Simulation summary

1. TiN (Fm-3m), open step along [11-2] on the N-ended (111) surface, unreconstructed, one layer high, from the vicinal (375) surface with terraces 7.4 Å wide, lowest-energy edge termination in PBEsol at midway chemical potentials, whose least coordinated atom is N with 3 neighbours, with 1 fewer N atom per period than the crystal and its terraces would have: LDA on rescaled PBEsol geometries (remark: the same calculation in r2SCAN+rVV10 missed its lab check; the unreconstructed terrace may be unstable against steps) step formation energy per period at chemical potentials midway between the elemental limits -1707 meV, step formation energy β per unit length (chemical potentials halfway between the elemental limits) -333.4 meV/Å, titanium-rich step-edge formation energy per repeat (μ_Ti at its pure-element value) -3885 meV, nitrogen-rich step-edge formation energy per repeat (μ_N at its pure-element value) 471 meV
2. rhodium (Rh) (Fm-3m), [11-2]-oriented open step edge on the (111) face, obtained from the unreconstructed stepped (465) surface with single-layer steps and 13.3 Å terraces: LDA on rescaled PBEsol geometries (remark: the same calculation in r2SCAN+rVV10 missed its lab check) formation energy per step-edge period 1146 meV, E_step per unit length 249.2 meV/Å
3. RuAl (Pm-3m), step along [010] on the Al-ended (100) surface, unreconstructed, one layer high, from the vicinal (301) surface with terraces 8.9 Å wide, second lowest-energy edge termination in PBEsol at midway chemical potentials, whose least coordinated atom is Al with 8 neighbours, with 0.5 fewer Al atoms per period than the crystal and its terraces would have: r2SCAN+rVV10 on rescaled PBEsol geometries (remark: this method missed its lab check) step formation energy per period at chemical potentials midway between the elemental limits 1206 meV, step formation energy β per unit length (chemical potentials halfway between the elemental limits) 404.6 meV/Å, ruthenium-rich step-edge formation energy per repeat (μ_Ru at its pure-element value) 856 meV, aluminum-rich step-edge formation energy per repeat (μ_Al at its pure-element value) 1556 meV
4. nickel monoaluminide (NiAl) (Pm-3m), ledge along [1-11] on the (110)-oriented surface, obtained from the unreconstructed stepped (5 4 -1) surface with single-layer steps and 10.5 Å terraces: RPBE on rescaled PBEsol geometries (remark: the same calculation in r2SCAN+rVV10 missed its lab check) formation energy per step-edge period 587 meV, E_step per unit length 116.3 meV/Å